formula & symmetry & functional & remark & enthalpy of mixing ΔH_mix from the P42/mnm end members AlN and ScN [meV atom⁻¹] \\
\hline
ordered Sc0.75Al0.25N & Amm2, no. 38 & DFT-PBEsol & doubtful: the cell and its end members may not have kept one structure & 63.26 \\